Task: estimate the r2SCAN result for LiCa2AuP2 (space group #62).
Answer: magnetic moment per atom 0.00 μB per atom

Task: estimate the r2SCAN+rVV10 result for Cs2KRhCl6 (space group #225).
Answer: magnetic moment per atom 0.00 μB per atom

Q: What does r2SCAN give for La2Pd2O5 (space group #84)?
A: The magnetic moment per atom is 0.00 μB per atom.

Q: What does r2SCAN give for Ti4N3H (space group #221)?
A: The magnetic moment per atom is 0.00 μB per atom.

Q: What does r2SCAN give for Sr2Cu2Ga (space group #166)?
A: The magnetic moment per atom is 0.00 μB per atom.

Q: What does r2SCAN+rVV10 give for SrTe2Cl (space group Cmcm)?
A: The magnetic moment per atom is 0.00 μB per atom.

Q: What does r2SCAN give for CaFeAsH (space group #129)?
A: The magnetic moment per atom is 0.00 μB per atom.

Task: estimate the vdW-DF3-opt2 result for YOBr (space group P4/nmm).
Answer: magnetic moment per atom 0.00 μB per atom

Q: What does r2SCAN+rVV10 give for ScAsTe (space group #129)?
A: The magnetic moment per atom is 0.00 μB per atom.

Task: estimate the r2SCAN result for Na2CuAs (space group #63).
Answer: magnetic moment per atom 0.00 μB per atom

Q: What does r2SCAN give for BaSi2As2Te2 (space group #66)?
A: The magnetic moment per atom is 0.00 μB per atom.

Q: What does r2SCAN give for Sc2Be3P4 (space group P63mc)?
A: The magnetic moment per atom is 0.00 μB per atom.

Q: What does r2SCAN+rVV10 give for ZrTi2S6 (space group #11)?
A: The magnetic moment per atom is 0.00 μB per atom.

Task: estimate the r2SCAN result for ScNb2C2P (space group #194).
Answer: magnetic moment per atom 0.00 μB per atom

Q: What does r2SCAN give for Ba4In2N (space group Cmmm)?
A: The magnetic moment per atom is 0.00 μB per atom.

Q: What does r2SCAN+D4 give for BiSb (space group R3m)?
A: The magnetic moment per atom is 0.00 μB per atom.

Q: What does r2SCAN give for CaCu4In (space group #216)?
A: The magnetic moment per atom is 0.00 μB per atom.

Task: estimate the r2SCAN result for CaH4As2O8 (space group P-1).
Answer: magnetic moment per atom 0.00 μB per atom

Q: What does r2SCAN+rVV10 give for inverse perovskite Sc3AlC?
A: The magnetic moment per atom is 0.00 μB per atom.

Q: What does PBEsol give for AcCoPb2 (space group #63)?
A: The magnetic moment per atom is 0.00 μB per atom.

Q: What does r2SCAN+rVV10 give for Cu2CdGeS4 (space group #7)?
A: The magnetic moment per atom is 0.00 μB per atom.

Task: estimate the r2SCAN result for Cs2BaSiO4 (space group #11).
Answer: magnetic moment per atom 0.00 μB per atom

Task: estimate the r2SCAN result for RuIrB4 (space group Pmm2).
Answer: magnetic moment per atom 0.00 μB per atom

Q: What does r2SCAN+rVV10 give for RbBF4 (space group I-42m)?
A: The magnetic moment per atom is 0.00 μB per atom.